Computed values

When RhGaSb (space group F$\bar{4}$3m) is calculated with DFT (PBEsol) (remark: without LO-TO splitting), the top zone-centre optical mode is 177 cm-1.

When the (100) surface of In2PSb (space group C2) (10.9 Å film) is calculated with r2SCAN meta-GGA, the calculated bandgap energy is 0.99 eV.

When the (110) surface plane of Fe$_2$Ir$_3$Zn (space group P4/mmm) (3.8-Å-thick slab) is calculated with DFT (PBEsol), the density of states N(E) averaged over approximately E$_F$ ± 0.2 eV is 1.480 states/eV per atom, the spin polarization near the Fermi level is 1.75 % and the largest single-site spin moment (m$_{max}$) is 2.313 Bohr magnetons.

When the (311) surface plane of L12 Pt$_3$Ag (4.8-Å-thick slab) is calculated with PET-OMat-S (machine-learned potential), the surface energy γ is 1.53 J/m².

When Ti$_5$VRh$_6$ (space group Immm) is calculated with r²SCAN+D3(BJ), the atomic volume is 14.3 Å^3/atom.

We ran PET-MAD-S 1.6+D3(BJ) (machine-learned potential) on SrYSe$_2$F (space group P4/nmm) (remark: without LO-TO splitting) and found that its top zone-centre optical mode is 341 cm-1.

We ran vdW-DF3-opt2 on Ti$_6$Zn$_5$CoN$_2$ (space group Cm) (near pair) (remark: doubtful: it includes the strain energy of another functional's geometry) and found that its pair interaction energy E$_{int}$ (negative values indicate attraction) is -0.253 eV.

We ran rMS-RPBEl on the (010) surface of MgCd2Te3 (space group Cc) (20.6 Å film) and found that its conduction band minimum below the vacuum level is 3.58 eV.

We ran DFT-LDA on the (001) surface of NaH (space group Fm-3m) (7.2 Å film) and found that its ionization energy is 4.26 eV.

We ran r2SCAN meta-GGA on ordered Hf$_{0.5}$Zr$_{0.25}$Ti$_{0.25}$N (space group P3m1) and found that its lattice parameter a is 3.107 angstrom, its unit cell dimension c is 10.74 angstrom, its D$_{calc}$ is 10.21 g/cm³, its average nearest-neighbor distance ⟨d$_{NN}$⟩ is 2.228 angstrom and its minimum interatomic distance is 2.189 angstrom.

When the (101) surface plane of Fe$_5$Co$_4$Pd (space group P4/m) (10.4-Å-thick slab) is calculated with HSE06 hybrid DFT, the workfunction is 3.89 eV.

When CdAl$_4$SbAsP$_2$Se (space group Pm) is calculated with HSE06 hybrid DFT, the E$_f$ is -0.58 eV per atom.